compound	space group	system	functional	calculated widest gap near the Fermi level [eV]	calculated gap between filled and empty levels [eV]
Ge2SiC3	Cm	In substituting for Ge (3-fold site), 1 in 12	GFN1-xTB (tight binding)	0.456	0.000